crystal & system & theory & remark & ¹⁷O NMR quadrupolar coupling parameter C_Q [MHz] \\
\hline
amorphous InGaZnO4 & O atom (bonded to 2 In and 1 Zn at 1.88 to 2.10 Å), defect-free, quenched sample 3 & LAK on r2SCAN geometries & such values missed their lab check; a learned potential made the glass & 4.60 \\